Simulation summary

At the HSE06+D3(BJ) level, a two-dimensional (2D) nanosheet of HfZr₂S₃Te₃ in P1 (3-layer-thick film) (remark: doubtful) shows a computed energy gap of 0.22 eV. According to r2SCAN, a neutral La vacancy (site 2 of 4) in La9AlSn2 in P4/mmm (24-atom cell, from the pure elements) has an energy of formation of 1.17 eV. According to PBEsol, P_S (site 3 of 3) in CsAgTeS₃ in P2₁/c (1 of 12 replaced) (remark: doubtful) has a net magnetic moment of the simulation cell (spin only) of 0.333 μ_B and a maximum local spin moment of 0.096 μ_B. At the PBEsol level, the (100) surface of Cs2RbMnO4 in Imm2 (15.7 Å film) shows a maximum local spin moment of 1.447 μ_B.